Simulation summary

formula & symmetry & case & functional & remark & lattice strain perpendicular to the (001) planes [%] \\
\hline
Bi2O3 & P-421c & -1% biaxial strain in the (001) plane & r²SCAN & - & 0.385 \\
Rb2MgMnF6 & #123 & biaxial ε∥ = +1.5%, (001) plane & HSE06 & not the ground state & -1.066 \\